Within LDA, Cd3InGaGeO8 [Cm] (remark: doubtful: the cell and its end members may not have kept one structure) is found to have an energy of mixing from Cd3In2GeO8 and Cd3Ga2GeO8 in the Cm structure of 26.23 meV/atom.